crystal; space group; system; theory; remark; result
zinc telluride (ZnTe); F-43m, cubic; Ru substitutional on Zn; r²SCAN+rVV10; the spin is unsure; "number of unpaired electrons (q = +2) 0.0; number of unpaired electrons (q = +1) 1; number of unpaired electrons (q = 0) 2; number of unpaired electrons (q = -1) 3; local magnetic moment on the Ru atom in charge state +1, within its PAW sphere 0.73 Bohr magnetons; local magnetic moment on the Ru atom in charge state 0, within its PAW sphere 1.48 Bohr magnetons"
cristobalite-like GeSe2; I-42d; Ti on Ge's site; r²SCAN+rVV10; the spin is unsure; "number of unpaired electrons (q = 0) 0.0; number of unpaired electrons (q = -1) 1; number of unpaired electrons (q = -2) 0.0; local magnetic moment on the Ti atom in charge state -1, within its PAW sphere 0.70 Bohr magnetons"
GaSb-I; -; Ru substitutional on Ga; r²SCAN+rVV10; the spin is unsure; "number of unpaired electrons (q = +1) 0.0; number of unpaired electrons (q = 0) 1; number of unpaired electrons (q = -1) 0.0; local magnetic moment on the Ru atom in charge state 0, within its PAW sphere 0.55 Bohr magnetons"
MgAl2O4 spinel; -; As interstitial; r2SCAN meta-GGA; "the spin is unsure; a lower state may be missing"; "number of unpaired electrons (q = +5) 0.0; number of unpaired electrons (q = +3) 0.0; number of unpaired electrons (q = +2) 1; number of unpaired electrons (q = +1) 0.0; number of unpaired electrons (q = 0) 1; number of unpaired electrons (q = -1) 0.0"
α-MoTe2; -; Mg interstitial; r²SCAN+rVV10; a lower state may be missing; "number of unpaired electrons (q = +2) 0.0; number of unpaired electrons (q = +1) 1; number of unpaired electrons (q = 0) 0.0; local magnetic moment on the Mg atom in charge state +1, within its PAW sphere 0.04 Bohr magnetons"
beta-SiC; -; Pt substitutional on C; r2SCAN meta-GGA; -; "number of unpaired electrons (q = +2) 0.0; number of unpaired electrons (q = +1) 1; number of unpaired electrons (q = 0) 0.0; local magnetic moment on the Pt atom in charge state +1, within its PAW sphere 0.06 Bohr magnetons"
beta-Ga2O3; -; Rh substitutional on Ga, 4i Wyckoff site, 6 O neighbours, mean distance 2.00 Å; r2SCAN meta-GGA; the spin is unsure; "number of unpaired electrons (q = +2) 2; number of unpaired electrons (q = +1) 1; number of unpaired electrons (q = 0) 0.0; local magnetic moment on the Rh atom in charge state +2, within its PAW sphere 1.03 Bohr magnetons; local magnetic moment on the Rh atom in charge state +1, within its PAW sphere 0.66 Bohr magnetons"
3R-MoS2; R3m, rhombohedral; As substitutional on Mo; r²SCAN+rVV10; -; "number of unpaired electrons (q = 0) 1; number of unpaired electrons (q = -1) 0.0; number of unpaired electrons (q = -2) 1; local magnetic moment on the As atom in charge state 0, within its PAW sphere -0.01 Bohr magnetons; local magnetic moment on the As atom in charge state -2, within its PAW sphere 0.03 Bohr magnetons"
magnesium oxide (MgO); Fm-3m, cubic; Au interstitial; r2SCAN meta-GGA; "the spin is unsure; a lower state may be missing"; "number of unpaired electrons (q = +3) 0.0; number of unpaired electrons (q = +2) 1; number of unpaired electrons (q = +1) 0.0; number of unpaired electrons (q = 0) 1; number of unpaired electrons (q = -1) 0.0; local magnetic moment on the Au atom in charge state +2, within its PAW sphere 0.33 Bohr magnetons"
ordered In0.75Al0.25As; P-43m, cubic; Co substitutional on Al, alloy with ordered site occupancies; r²SCAN+rVV10; -; "number of unpaired electrons (q = -1) 3; local magnetic moment on the Co atom in charge state -1, within its PAW sphere 2.27 Bohr magnetons"
hexagonal InN; -; Cu substitutional on In; r2SCAN meta-GGA; the spin is unsure; "number of unpaired electrons (q = +2) 0.0; number of unpaired electrons (q = +1) 3; number of unpaired electrons (q = 0) 2; local magnetic moment on the Cu atom in charge state +1, within its PAW sphere 0.80 Bohr magnetons; local magnetic moment on the Cu atom in charge state 0, within its PAW sphere 0.73 Bohr magnetons"
fluorite CaF2; -; Y substitutional on Ca; r2SCAN meta-GGA; -; "number of unpaired electrons (q = +1) 0.0; number of unpaired electrons (q = 0) 1"
rutile MgF2; -; Cl interstitial; r2SCAN meta-GGA; "the spin is unsure; a lower state may be missing; the guest may have taken a host atom's site"; "number of unpaired electrons (q = +3) 0.0; number of unpaired electrons (q = +2) 1; local magnetic moment on the Cl atom in charge state +2, within its PAW sphere 0.49 Bohr magnetons"
polar orthorhombic ZrO2; -; Ru interstitial; r2SCAN meta-GGA; "the spin is unsure; a lower state may be missing"; "number of unpaired electrons (q = +5) 3; number of unpaired electrons (q = +4) 2; number of unpaired electrons (q = +3) 1; number of unpaired electrons (q = +2) 0.0; number of unpaired electrons (q = 0) 0.0; number of unpaired electrons (q = -2) 0.0"
ordered In0.125Al0.875N; Cm, monoclinic; Bi substitutional on Al, chemically ordered alloy, 2a site, 4 N neighbors, mean bond length 1.91 Å; r2SCAN meta-GGA; -; "number of unpaired electrons (q = +2) 0.0; number of unpaired electrons (q = +1) 1; number of unpaired electrons (q = 0) 0.0; number of unpaired electrons (q = -1) 1; local magnetic moment on the Bi atom in charge state +1, within its PAW sphere 0.05 Bohr magnetons; local magnetic moment on the Bi atom in charge state -1, within its PAW sphere 0.34 Bohr magnetons"
C-type Y2O3; -; H substitutional on O; r2SCAN meta-GGA; -; "number of unpaired electrons (q = +1) 0.0; number of unpaired electrons (q = 0) 1; number of unpaired electrons (q = -1) 0.0"